First-principles data

r²SCAN predicts that thorium mercury carbide (Th3HgC) (Pm-3m) has a bulk modulus B0 of 91 GPa. r²SCAN predicts that ε-Fe2N-type divanadium carbide has a bulk modulus B0 of 263 GPa. LDA gives NiAs-type SnAu a bulk modulus B0 of 99 GPa. r²SCAN predicts that Y3ThBi4 (Cmmm) has a bulk modulus B0 of 63 GPa. r²SCAN predicts that zirconium niobium mercury carbide (ZrNbHgC) (P-3m1) has a bulk modulus B0 of 141 GPa. r²SCAN gives Ag2GeSeS2 (Cc) a bulk modulus B0 of 51 GPa. PBEsol predicts that intermetallic TaV3 (Fm-3m) has a bulk modulus B0 of 196 GPa. r²SCAN gives Sn2Cd2Sb3P (C2) a bulk modulus B0 of 47 GPa.